{"formula": "(2×2)-O_fcc/Ir(111) at θ_O = 0.25", "case": "surface Ir atom (bonded to 9 Ir, and to N of the adsorbate; 1.1 Å below the adsorbate-free surface's top heavy atom) beside intact adsorbed SiH3(NMe2), at a coverage of 0.98/nm²", "xc": "PBEsol ΔSCF on r2SCAN+rVV10 geometries", "remark": "its lab check passed, but had no case like this; at best metastable, as a reacted form is lower", "binding energy of the Ir 4f7/2 photoemission line (zero at the Fermi level, calibrated using one measured line) [eV]": 60.41, "EB(Ir 4f7/2) − EB(substrate Ir 4f7/2) [eV]": -0.40}